First-principles data

Calculations on orthorhombic SrRuO₃ (010) deposited on orthorhombic SrZrO₃ (010) with r2SCAN+rVV10 (remark: this method failed a lab check: work of separation) yield a work of separation per unit area of 3.23 J/m2.
With r2SCAN+rVV10, we obtain for rhombohedral YOF (0001) deposited on rhombohedral Cs₂O (0001) a work of separation per unit area of 0.206 J/m2, a closest atomic contact across the interface of 3.10 Å and an interface dipole Δ of 0.242 eV.
With r2SCAN+rVV10, we obtain for tetragonal ScVO₄ (100) deposited on tetragonal LuVO₄ (100) a work of separation per unit area of 1.71 J/m2, a closest atomic contact across the interface of 2.13 Å and an interface dipole Δ of 0.235 eV.
With r2SCAN+rVV10, we obtain for Fm-3m BaO(100) on F-43m BN(100) a work of separation per unit area of 2.36 J/m2, a closest atomic contact across the interface of 1.39 Å and an interface dipole Δ of -3.31 eV.
With r2SCAN+rVV10, we obtain for monoclinic Y₂Si₂O₇ (110) deposited on cubic Ge (111) a work of separation per unit area of 0.822 J/m2, a closest atomic contact across the interface of 1.93 Å and an interface dipole Δ of -1.04 eV.
With r2SCAN+rVV10, we obtain for cubic TaC (100) deposited on orthorhombic BaB₂Se₆ (001) (remark: this method failed a lab check: work of separation) a work of separation per unit area of 0.641 J/m2.
With r2SCAN+rVV10, we obtain for cubic KMgF₃ (110) deposited on orthorhombic Sr₂In₂O₅ (100) a work of separation per unit area of 1.01 J/m2, a closest atomic contact across the interface of 1.98 Å and an interface dipole Δ of 1.55 eV.
Calculations on cubic SrTiO₃ (100) deposited on cubic BaTe (100) with r2SCAN+rVV10 yield a work of separation per unit area of 0.607 J/m2, a closest atomic contact across the interface of 2.72 Å and an interface dipole Δ of 0.0461 eV.